DFT (r2SCAN) gives a nearest-neighbor H$_{i}$–O$_{S}$ pair in 2H-MoS$_2$ in P6$_3$/mmc (2H polytype, at the measured lattice, charge +1, C3v symmetry, local vibrational mode: the highest of 3, mainly a stretch of O-H) a 1D anharmonic fundamental frequency along this mode of 3422 1/cm, an anharmonic v = 0 → 2 transition wavenumber of 6645 1/cm, an anharmonic fundamental wavenumber with deuterium substituted for hydrogen of 2531 1/cm, an anharmonic isotopic frequency ratio ν_H/ν$_D$ of 1.352 and a relative anharmonic correction to the harmonic frequency of -5.2 %.
DFT (r2SCAN) predicts that a nearest-neighbor H$_{i}$–H$_{i}$ pair in h-BN (at the measured lattice, charge 0, nearly C2h symmetry, local vibrational mode: the only one, mainly a stretch of H-H) has a 1D anharmonic fundamental frequency along this mode of 4219 1/cm, an anharmonic v = 0 → 2 transition wavenumber of 8197 1/cm, a ν$_{anh}$(0→1) with D replacing both H of 3034 1/cm, an anharmonic isotopic frequency ratio ν_H/ν$_D$ of 1.390 and a relative anharmonic correction to the harmonic frequency of -5.3 %.
DFT (r2SCAN) gives Cl on C's site next to interstitial H in 4H-SiC in P63mc (4H polytype, charge +1, C1 symmetry, local vibrational mode: the highest of 3, mainly a stretch of Si-H) a 1D anharmonic fundamental frequency along this mode of 2263 1/cm, an anharmonic v = 0 → 2 transition wavenumber of 4482 1/cm, an anharmonic fundamental wavenumber with deuterium substituted for hydrogen of 1629 1/cm, an anharmonic isotopic frequency ratio ν_H/ν$_D$ of 1.389 and a relative anharmonic correction to the harmonic frequency of -2.0 %.
DFT (r2SCAN) gives a nearest-neighbor H$_{i}$–H$_{i}$ pair in theta-Al$_2$O$_3$ in C2/m (charge 0, Cs symmetry, local vibrational mode: the highest of 5, mainly a stretch of H-H) a 1D anharmonic fundamental frequency along this mode of 4208 1/cm, an anharmonic v = 0 → 2 transition wavenumber of 8214 1/cm, a ν$_{anh}$(0→1) with D replacing both H of 3020 1/cm, an anharmonic isotopic frequency ratio ν_H/ν$_D$ of 1.393 and a relative anharmonic correction to the harmonic frequency of -4.6 %.
DFT (r2SCAN) gives a nearest-neighbor H$_{i}$–C$_{O}$ pair in m-ZrO$_2$ (charge -1, at a 4-fold site of O, C1 symmetry, local vibrational mode: the highest of 2, mainly a stretch of C-H) (remark: the structure may be metastable in r2SCAN) a 1D anharmonic fundamental frequency along this mode of 2846 1/cm, an anharmonic v = 0 → 2 transition wavenumber of 5557 1/cm, an anharmonic fundamental wavenumber with deuterium substituted for hydrogen of 2116 1/cm, an anharmonic isotopic frequency ratio ν_H/ν$_D$ of 1.345 and a relative anharmonic correction to the harmonic frequency of -4.5 %.
DFT (r2SCAN) gives H$_{i}$ in wurtzite ZnO in P6$_3$mc (charge +1, C3v symmetry, local vibrational mode: the highest of 3, mainly a stretch of O-H) a 1D anharmonic fundamental frequency along this mode of 3514 1/cm, an anharmonic v = 0 → 2 transition wavenumber of 6843 1/cm, an anharmonic fundamental wavenumber with deuterium substituted for hydrogen of 2592 1/cm, an anharmonic isotopic frequency ratio ν_H/ν$_D$ of 1.356 and a relative anharmonic correction to the harmonic frequency of -4.9 %.
DFT (r2SCAN) predicts that a nearest-neighbor H$_{i}$–H$_{i}$ pair in cubic BAs (charge 0, C3v symmetry, local vibrational mode: the highest of 6, mainly a stretch of B-H) (remark: the cell may be too small) has a 1D anharmonic fundamental frequency along this mode of 2519 1/cm, an anharmonic v = 0 → 2 transition wavenumber of 4935 1/cm, an anharmonic fundamental wavenumber with deuterium substituted for hydrogen of 1863 1/cm, an anharmonic isotopic frequency ratio ν_H/ν$_D$ of 1.352 and a relative anharmonic correction to the harmonic frequency of -3.9 %.
DFT (r2SCAN) gives a vacancy of Ga next to interstitial H in beta-Ga2O3 in C2/m (charge -1, at a 4-fold site of Ga, Cs symmetry, local vibrational mode: the highest of 2, mainly a stretch of O-H) a 1D anharmonic fundamental frequency along this mode of 3391 1/cm, an anharmonic v = 0 → 2 transition wavenumber of 6584 1/cm, an anharmonic fundamental wavenumber with deuterium substituted for hydrogen of 2507 1/cm, an anharmonic isotopic frequency ratio ν_H/ν$_D$ of 1.353 and a relative anharmonic correction to the harmonic frequency of -5.2 %.